Calculated properties

CrFeAs (space group #189); r2SCAN (remark: not the ground state); net spin moment 1.67 μB per atom